At the RS-DDH level, C10H16O5 (space group P1) (at 0.5 GPa) shows a calculated bandgap of 9.2 eV.
At the r2SCAN+D3(BJ) level, C26H26Br2N2S3 (space group P-1, #2) shows a calculated bandgap of 1.1 eV.
According to DD-r2SCANH, CaV2O6 (space group C2/m) (+1.2% biaxial strain in the (001) plane) has a calculated bandgap of 5.5 eV.
According to DFT-PBEsol, a sheet of CoCrS2Br2 (+1% uniaxial strain along a shortest lattice vector) (remark: doubtful: the gap is so narrow that the bands may be crossed or inverted) has a calculated bandgap of 0.1 eV.
According to DFT-HSE06, CaH2S2 (space group P-3m1, #164) has a calculated bandgap of 4.5 eV.
At the DFT (LDA) level, LuAgPb (space group P63mc) shows a calculated bandgap of 0.0 eV.
At the HSE06+D3(BJ) level, Pt2Te3 (space group R-3m, #166) shows a calculated bandgap of 0.0 eV.
According to optB88-vdW, α-rhombohedral B has a calculated bandgap of 1.6 eV. As measured, B (phase not stated) has a band gap of 1.55 eV (298 K).
According to DFT-HSE06, Fe4Si3Ge3 (space group C222) (+1.5% uniaxial strain along [001]) has a calculated bandgap of 0.8 eV.
At the DFT-PBEsol level, Cu2Pd5 (space group C2/m) (on the lattice of Pt2Pd5) shows a calculated bandgap of 0.0 eV.
According to RS-DDH, K2BiSbO4 (space group C2, #5) has a calculated bandgap of 3.5 eV.
At the HSE06+D3(BJ) level, InBi4Se7 (space group P-3m1, #164) (+2% (0001) biaxial strain, out-of-plane dimension fixed) shows a calculated bandgap of 0.0 eV.
At the PBEsol+DMFT level, Zr8Cr (space group I4/mmm, #139) shows a calculated bandgap of 0.0 eV.
At the DFT-HSE06 level, CuCN2 (space group P63/mmc) shows a calculated bandgap of 0.0 eV.
According to DFT-HSE06, Hf2O3 (space group C2/m) (+0.75% uniaxial strain along [010]) has a calculated bandgap of 0.0 eV.
According to DFT-HSE06, YFe (space group P6_3/mmc, #194) has a calculated bandgap of 0.0 eV.